With r2SCAN, we obtain for Rh$_5$ZrP [P4/mmm] a calculated bandgap of 0.0 eV.
Calculations on AlPt$_6$Ba$_2$As [R$\bar{3}$m] with r2SCAN yield a nearest-neighbour Pt–As distance of 2.46 Å, a nearest-neighbour Pt–Al distance of 2.52 Å and a nearest-neighbour Ba–Pt distance of 3.29 Å.
Calculations on Sr2CoHfO6 [P4/mmm] with r²SCAN+U yield an ε$_2$ at 3 eV excluding the intraband (Drude) term of 2.0 and an ε$_2$ at 5 eV excluding the intraband (Drude) term of 1.3.
With r2SCAN, we obtain for Mg$_2$BaRb$_3$H$_9$ [P$\bar{3}$m1] a calculated bandgap of 2.8 eV.
With r2SCAN, we obtain for IrCaP [I4$_1$md] a D(E$_F$) of 0.45 per eV per atom.
With r²SCAN+U, we obtain for Sn$_3$MnCs$_2$O$_8$ [R3m] a calculated bandgap of 1.2 eV.
Calculations on IrLi$_6$O$_6$ [R$\bar{3}$] with r²SCAN shifted to the HSE06 gap yield a refractive index at 589 nm (E ⊥ c) of 2.58 and an index of refraction for c-polarized light (589 nm) of 2.50.
Calculations on RhSr$_2$F$_7$ [P2$_1$/c] with r2SCAN yield a 4d orbital population per Rh atom (occupied states) of 7.1, an occupied Rh 4d band centre relative to the VBM of -1.79 eV, a 2p orbital population per F atom (occupied states) of 5.7 and an occupied F 2p band centre relative to the VBM of -3.90 eV.
Calculations on AlBiSr$_2$Se$_5$ [Cmc2$_1$] with r²SCAN+rVV10 yield a principal EFG component V$_{zz}$ at the Bi site of -15.4 ×10²¹ V/m², an EFG asymmetry (Bi) of 0.23, a magnitude of C$_Q$(Bi) of 157 MHz, a frequency of the uppermost Bi NQR line of 26.0 MHz, a principal EFG component V$_{zz}$ at the Al site of -1.26 ×10²¹ V/m² and an EFG asymmetry (Al) of 0.36.
Calculations on Na2NpI6 [R-3] with r²SCAN+rVV10 shifted to the HSE06 gap yield a long-wavelength refractive index of 2.05, an ε$_∞$ of 4.22, a refractive index n (λ = 589 nm) of 2.22, a static electronic birefringence of 0.012, a Δn at 589 nm of 0.022 and a direct-transition absorption onset at α = 1 × 10⁴ cm⁻¹ of 2.42 eV.
Calculations on BiPbSbO$_6$ [P$\bar{3}$1c] with r2SCAN yield a principal EFG component V$_{zz}$ at the Sb site of 4.16 ×10²¹ V/m², an EFG asymmetry (Sb) of 0.00, a magnitude of C$_Q$(Sb) of 54.6 MHz, a frequency of the uppermost Sb NQR line of 16.4 MHz, a principal EFG component V$_{zz}$ at the O site of -10.5 ×10²¹ V/m² and an EFG asymmetry (O) of 0.29.
Calculations on LiCuPdO4 [Imma] with r2SCAN yield a mean combined spin moment of each Cu atom and the polarization it induces of 2 μB.
With r2SCAN, we obtain for Al$_2$Au$_2$AgY [P$\bar{3}$m1] an average volume per atom of 19 Å³/atom.
Calculations on Ir2Zn2Ga [P4/mbm] with r2SCAN yield a reflectivity for light of wavelength 450 nm of 50 %, a reflectivity for light of wavelength 550 nm of 48 %, a reflectivity for light of wavelength 633 nm of 54 % and a reflectivity for light of wavelength 650 nm of 54 %.
With r2SCAN, we obtain for 155Gd Mössbauer spectroscopy of GdSrNa$_2$F$_8$ [I$\bar{4}$m2] a Gd isomer shift relative to the SmPd$_3$ source of 0.31 mm/s, a gadolinium nuclear quadrupole coupling e²Qq of -0.31 mm/s, a principal EFG component V$_{zz}$ at the Gd site of -0.70 ×10²¹ V/m² and an EFG asymmetry (Gd) of 0.00.
Calculations on 121Sb Mössbauer spectroscopy of AlGaSb$_2$ [R3m] with r²SCAN+rVV10 yield an average Mössbauer isomer shift (IS) referenced to InSb of 1.10 mm/s.